DFT results

When Sb(0001) on a Mo-terminated MoB2(0001) (rhombohedral MoB2 type) substrate is calculated with r2SCAN+rVV10, the W_adh (upper limit 2 × metal surface energy) is 0.42 J/m2.
We ran DFT-r2SCAN on NiPd3Ga in C2/m, monoclinic and found that its mean net atomic charge of Ni from Bader analysis is 0.24 e, its mean net atomic charge of Pd from Bader analysis is -0.30 e and its mean net atomic charge of Ga from Bader analysis is 0.66 e.